formula & space group & system & theory & result \\
\hline
Ga7N2P2As3 & R3m & +0.75% biaxial strain in the (0001) plane & GFN1-xTB (tight binding) & E$_{strained}$ − E$_{unstrained}$ 1.014 meV per atom; mean in-plane stress (negative in compression) 1.048 GPa \\
KRbTiF4Cl2 & Cm & - & HSE06 hybrid DFT & ΔH$_{f}$ -2.9 eV per atom \\
silver magnesium gallium oxide (AgMg$_{2}$GaO$_{4}$) & I-42m & strained +3.38% in shear between [001] and [100] & DFT-LDA & E$_{strained}$ − E$_{unstrained}$ 2.280 meV per atom; shear stress 1.759 GPa \\
GaBNSb & Pmc2$_{1}$ & - & PET-OMat-S (machine-learned potential) & mean atomic volume 17 Å³ per atom \\